First-principles data

## MgZnO2 in P3m1, neutral Zn vacancy (site 3 of 3), 48-atom cell, from the pure elements
r2SCAN+rVV10 results
remark: doubtful: it includes the strain energy of another functional's geometry
defect formation energy: 5.5 eV

## MgZnF4 in Cmmm, neutral Mg vacancy, under -2% of biaxial strain in the (001) plane ({001} on the underlying tetragonal axes), 24-atom cell, from the pure elements
TPSS results
remark: doubtful: it includes the strain energy of another functional's geometry
defect formation energy: 12.0 eV

## BN, neutral N vacancy in a sheet, under +1.6% of biaxial strain in its plane, 32-atom cell, N-rich
optB88-vdW results
remark: doubtful: it includes the strain energy of another functional's geometry
defect formation energy: 8.4 eV

## CdHgSnS4 in I-4, neutral Cd-on-Hg antisite, 35-atom cell, from the pure elements
DFT (PBEsol) results
defect formation energy: -0.8 eV

## ordered AlP0.4As0.4Sb0.2 in Imm2, neutral Sb interstitial (Sb_i), 30-atom cell, from the pure elements
PET-OMat-S (machine-learned potential) results
defect formation energy: 3.5 eV

## R8 Ge in R-3, neutral monovacancy (V_Ge) (site 2 of 2), 32-atom cell, from the pure elements
DFT (PBEsol) results
defect formation energy: 1.3 eV

## delafossite CuScO2 in R-3m, neutral H interstitial (H_i), 28-atom cell, from the pure elements
MACE-MPA-0 (machine-learned potential) results
defect formation energy: 0.4 eV

## Na2Cd3S4 in P-43m, neutral Na vacancy (V_Na) (site 1 of 2), 36-atom cell, from the pure elements
DFT (PBEsol) results
defect formation energy: 2.2 eV